When Mn2CrSe4 [P1] is calculated with DFT-r2SCAN, the average Bader volume of Cr is 11.8 Å³, the average Bader volume of Mn is 11.8 Å³ and the average Bader volume of Se is 31.6 Å³.